Simulation summary

| formula | case | functional | remark | adsorption-induced vacuum level shift ΔE_vac (relative to the surface without adsorbate) [eV] |
|---|---|---|---|---|
| hydroxylated anatase TiO2(001), with 4.7 terminal OH per nm² | adsorbed product of the step OH* + EtOH → OEt* + H2O, coverage 0.78 per nm² | r2SCAN on r2SCAN+rVV10 geometries | the real surface's full reconstruction is left out; the product may have lower forms | -0.22 |
| pristine GaN(10-10) | reacted W(CO)6 (split into C6O5W (on Ga and N) and O (on Ga)), adsorbed at an areal density of 1.01/nm² | r2SCAN on r2SCAN+rVV10 geometries | other products may be lower | 0.30 |
| amorphous SiO2 with 2.1 OSiMe3 and 2.1 OH per nm² | reacted O2 (turned into CH3O2 (with CH3 from the slab, on Si)), coverage 0.69 per nm² | r2SCAN on r2SCAN+rVV10 geometries | one small patch, and a learned potential made the glass; the surface is metastable, as it has a lower form; other products may be lower | 0.11 |
| hydroxylated α-Al2O3(0001), with 15.3 bridging OH per nm² | reacted atomic F (turned into HF (with H from the slab, with no bond to the surface)), coverage 0.73 per nm² | r2SCAN on r2SCAN+rVV10 geometries | other products may be lower | 0.67 |
| β-Si3N4(0001) slab terminated by 6.0 NH2 and 6.0 NH per square nanometer of surface | adsorbed product of the step N-BCl2* + N2H4 → N-BCl(NHNH2)* + HCl (earlier: BCl3 binds at N-H and loses Cl as HCl), adsorbed at an areal density of 0.67/nm² | r2SCAN on r2SCAN+rVV10 geometries | the product may have lower forms | 0.63 |
| hydroxyl-covered monoclinic HfO2(001) with a bridging OH density of 7.6 × 10¹⁴ cm⁻² | adsorbed product of the step O-H* + O-MoO2Cl* → (O)2MoO2* + HCl (earlier: MoO2Cl2 binds at O-H and loses Cl as HCl), adsorbed at an areal density of 0.95/nm² | r2SCAN on r2SCAN+rVV10 geometries | the product may have lower forms | 0.62 |